{"compound": "(20-1) Y2MoCrSi2C surface", "space_group": "Cm, no. 8", "system": "outermost layer Y, subsurface C", "method": "r²SCAN", "work function φ [eV]": 2.52}
{"compound": "BeZnGe2As4", "space_group": "I-4", "system": "Al on Be's site, in the growth that favours it most", "method": "r2SCAN with HSE06 band edges", "formation energy with the Fermi level at midgap [eV]": 0.48}